We ran LDA on a neutral Ti vacancy (V_Ti) in B2 BeTi (64-atom supercell, Be-rich conditions) (remark: doubtful: it includes the strain energy of another functional's geometry) and found that its ΔEf is 2.61 eV.

When a neutral Al antisite on the Ga site (Al_Ga) in In₃Ga₂AlSb₆ (indium gallium aluminum antimonide) (P2) (24-atom cell, μi = μi(pure element)) is calculated with r2SCAN+D3(BJ), the ΔEf is -0.09 eV.

When a neutral Ti antisite on the Zn site (Ti_Zn) in CsCl-type TiZn (32-atom supercell, Zn-rich conditions) is calculated with LDA (remark: doubtful: it includes the strain energy of another functional's geometry), the ΔEf is 1.24 eV.

We ran GGA-PBEsol on a neutral Ti vacancy in TiGeO4 (I41md) (48-atom cell, from the pure elements) and found that its ΔEf is 15.12 eV.

When a neutral Hf vacancy (V_Hf) in intermetallic HfCoAl₅ (P4/mmm) (28-atom cell, μi = μi(pure element)) is calculated with mBEEF, the ΔEf is 1.57 eV.

When a neutral Zr-on-Ag antisite in ZrAgCu (P-6m2) (36-atom cell, from the pure elements) is calculated with GGA-PBEsol, the ΔEf is 1.32 eV.

When a neutral Pd vacancy (V_Pd) in intermetallic SrMg₄Pd₂ (P4₂/mnm) (28-atom cell, μi = μi(pure element)) is calculated with SG4 (remark: doubtful: it includes the strain energy of another functional's geometry), the ΔEf is 1.63 eV.

When a neutral Ga antisite on the Sb site (Ga_Sb) (site 3 of 3) in Ga₅AlP₃Sb₃ (Pmm2) (24-atom cell, μi = μi(pure element)) is calculated with r²SCAN, the ΔEf is 1.06 eV.

We ran HSE06 on a neutral Ge vacancy (3-fold site) in Ca3Pt2Rh2Ge4 (Immm) (33-atom cell, from the pure elements) (remark: doubtful: it includes the strain energy of another functional's geometry) and found that its ΔEf is 1.72 eV.

When a neutral Sb vacancy (next to 4 In) in In3GaPSb3 (R3m) (32-atom cell, from the pure elements) is calculated with HSE06 (remark: doubtful: it includes the strain energy of another functional's geometry), the ΔEf is 2.53 eV.

When a neutral Ag vacancy (V_Ag) (12-fold site) in intermetallic MgAg₅Zn (P4/mmm) (28-atom cell, μi = μi(pure element)) is calculated with mBEEF (remark: doubtful: it includes the strain energy of another functional's geometry), the ΔEf is 0.80 eV.

We ran PET-MAD-S 1.6 (machine-learned potential) on a neutral As antisite on the Sb site (As_Sb) (site 4 of 4) in In₅GaAs₂Sb₄ (P1) (36-atom cell, μi = μi(pure element)) and found that its ΔEf is -0.18 eV.

When a neutral Si vacancy (V_Si) in Ru₂GeSi (Fm3̄m) (32-atom cell, μi = μi(pure element)) is calculated with HSE06 (remark: doubtful: it includes the strain energy of another functional's geometry), the ΔEf is 1.68 eV.

We ran GGA-PBEsol on a neutral As vacancy (V_As) (site 4 of 4) in Ga₆NAs₄Sb (Cm) (36-atom cell, μi = μi(pure element)) and found that its ΔEf is 2.22 eV.

We ran r2SCAN+D3(BJ) on a neutral S vacancy (V_S) (site 6 of 7) in TaW₃S₇Se (Pm) (24-atom cell, μi = μi(pure element)) and found that its ΔEf is 3.75 eV.

We ran HSE06 on a neutral Sc antisite on the Y site (Sc_Y) (site 2 of 4) in intermetallic Y₅Sc₃ (P4mm) (32-atom supercell, Y-rich conditions) (remark: doubtful: it includes the strain energy of another functional's geometry) and found that its ΔEf is -0.22 eV.